First-principles data

Task: estimate the Eliashberg theory (on r²SCAN's linear response, with PBEsol's spin-orbit correction) result for tetragonal LaPbO [No. 129].
Answer: λ⟨ω²⟩ (r2SCAN, with any SOC correction) 64 meV² and Allen-Dynes logarithmic average frequency ωln (r2SCAN, any SOC correction included) 5.2 meV

Q: What does r2SCAN give for rhombohedral PdSr₈N₄ [No. 166]?
A: The λ⟨ω²⟩ (r2SCAN, with any SOC correction) is 65 meV² and the Allen-Dynes logarithmic average frequency ωln (r2SCAN, any SOC correction included) is 11.1 meV.

Q: What does Eliashberg theory (on r²SCAN's linear response, with PBEsol's spin-orbit correction) give for monoclinic Tl₃Sr₂Li [No. 8]?
A: The λ⟨ω²⟩ (r2SCAN, with any SOC correction) is 72 meV² and the Allen-Dynes logarithmic average frequency ωln (r2SCAN, any SOC correction included) is 6.3 meV.

Task: estimate the Eliashberg theory (on r²SCAN's linear response, with PBEsol's spin-orbit correction) result for SnSb3 [R-3m].
Answer: λ⟨ω²⟩ (r2SCAN, with any SOC correction) 52 meV² and logarithmic average phonon frequency ω_log 8.6 meV

Q: What does r2SCAN give for tetragonal Al₅Cu₂Zr [No. 139]?
A: The λ⟨ω²⟩ (r2SCAN, with any SOC correction) is 197 meV² and the Allen-Dynes logarithmic average frequency ωln (r2SCAN, any SOC correction included) is 21.8 meV.

Q: What does r2SCAN give for hexagonal ordered Sc₁.₅In₀.₅N [No. 194]?
A: The λ⟨ω²⟩ (r2SCAN, with any SOC correction) is 357 meV² and the logarithmic average phonon frequency ω_log is 24.0 meV.

Q: What does Eliashberg theory (on r²SCAN's linear response, with PBEsol's spin-orbit correction) give for monoclinic PtNiGe₂ [No. 11]?
A: The λ⟨ω²⟩ (r2SCAN, with any SOC correction) is 102 meV² and the Allen-Dynes logarithmic average frequency ωln (r2SCAN, any SOC correction included) is 13.8 meV.

Task: estimate the r2SCAN result for Ba2Pd7 [R-3m].
Answer: λ⟨ω²⟩ (r2SCAN, with any SOC correction) 41 meV² and logarithmic average phonon frequency ω_log 8.2 meV

Task: estimate the r2SCAN result for TmPdAl [Pnma].
Answer: λ⟨ω²⟩ (r2SCAN, with any SOC correction) 93 meV², Allen-Dynes logarithmic average frequency ωln (r2SCAN, any SOC correction included) 12.0 meV and μ₀H_c(0 K) 0 mT

Task: estimate the Eliashberg theory (on r²SCAN's linear response, with PBEsol's spin-orbit correction) result for cubic HgY [No. 221].
Answer: λ⟨ω²⟩ (r2SCAN, with any SOC correction) 49 meV² and Allen-Dynes logarithmic average frequency ωln (r2SCAN, any SOC correction included) 7.1 meV

Q: What does Eliashberg theory (on r²SCAN's linear response, with PBEsol's spin-orbit correction) give for tetragonal InWTi₂ [No. 123]?
A: The λ⟨ω²⟩ (r2SCAN, with any SOC correction) is 209 meV² and the logarithmic average phonon frequency ω_log is 18.3 meV.

Q: What does Eliashberg theory (on r²SCAN's linear response, with PBEsol's spin-orbit correction) give for cubic AlOs [No. 221]?
A: The λ⟨ω²⟩ (r2SCAN, with any SOC correction) is 181 meV² and the Allen-Dynes logarithmic average frequency ωln (r2SCAN, any SOC correction included) is 15.3 meV.

Q: What does r2SCAN give for orthorhombic AlTi₃N [No. 63]?
A: The λ⟨ω²⟩ (r2SCAN, with any SOC correction) is 412 meV² and the Allen-Dynes logarithmic average frequency ωln (r2SCAN, any SOC correction included) is 29.1 meV.

Task: estimate the Eliashberg theory (on r²SCAN's linear response, with PBEsol's spin-orbit correction) result for orthorhombic GaTa₄C₂ [No. 63].
Answer: λ⟨ω²⟩ (r2SCAN, with any SOC correction) 405 meV² and Allen-Dynes logarithmic average frequency ωln (r2SCAN, any SOC correction included) 18.9 meV

Task: estimate the Eliashberg theory (on r²SCAN's linear response, with PBEsol's spin-orbit correction) result for FeB-type HfB [Pnma].
Answer: λ⟨ω²⟩ (r2SCAN, with any SOC correction) 476 meV² and logarithmic average phonon frequency ω_log 24.9 meV

Q: What does r2SCAN give for orthorhombic Y₄BSe₃ [No. 65]?
A: The λ⟨ω²⟩ (r2SCAN, with any SOC correction) is 183 meV² and the logarithmic average phonon frequency ω_log is 20.1 meV.

Q: What does r2SCAN give for monoclinic In₃PdBa₂ [No. 8]?
A: The λ⟨ω²⟩ (r2SCAN, with any SOC correction) is 20 meV² and the Allen-Dynes logarithmic average frequency ωln (r2SCAN, any SOC correction included) is 7.2 meV.

Task: estimate the Eliashberg theory (on r²SCAN's linear response, with PBEsol's spin-orbit correction) result for hexagonal ordered Hf₀.₅Zr₀.₅ [No. 187].
Answer: λ⟨ω²⟩ (r2SCAN, with any SOC correction) 95 meV² and Allen-Dynes logarithmic average frequency ωln (r2SCAN, any SOC correction included) 12.3 meV

Q: What does r2SCAN give for TmAl2Ge2 [P-3m1]?
A: The λ⟨ω²⟩ (r2SCAN, with any SOC correction) is 137 meV² and the Allen-Dynes logarithmic average frequency ωln (r2SCAN, any SOC correction included) is 14.4 meV.

Task: estimate the Eliashberg theory (on r²SCAN's linear response, with PBEsol's spin-orbit correction) result for Zr5Sb3S [P63/mcm].
Answer: λ⟨ω²⟩ (r2SCAN, with any SOC correction) 157 meV² and Allen-Dynes logarithmic average frequency ωln (r2SCAN, any SOC correction included) 14.1 meV

Task: estimate the Eliashberg theory (on r²SCAN's linear response, with PBEsol's spin-orbit correction) result for orthorhombic Sc₂SbO [No. 59].
Answer: λ⟨ω²⟩ (r2SCAN, with any SOC correction) 273 meV² and logarithmic average phonon frequency ω_log 18.4 meV

Task: estimate the r2SCAN result for orthorhombic CuSr₂Si₃ [No. 69].
Answer: λ⟨ω²⟩ (r2SCAN, with any SOC correction) 79 meV² and Allen-Dynes logarithmic average frequency ωln (r2SCAN, any SOC correction included) 22.0 meV

Task: estimate the r2SCAN result for orthorhombic InBa [No. 63].
Answer: λ⟨ω²⟩ (r2SCAN, with any SOC correction) 22 meV², Allen-Dynes logarithmic average frequency ωln (r2SCAN, any SOC correction included) 7.9 meV and depairing current density Jd of the defect-free crystal 0.00 MA/cm²

Q: What does r2SCAN give for monoclinic Sc₈As₄Se₃ [No. 12]?
A: The λ⟨ω²⟩ (r2SCAN, with any SOC correction) is 148 meV² and the logarithmic average phonon frequency ω_log is 20.5 meV.